Simulation summary

[rMS-RPBEl] La2SbSe, (11-20) film, about 9 Å thick ({110} on the underlying cubic axes): electronic density of states near the Fermi level (within about 0.2 eV) = 0.475 states/eV per atom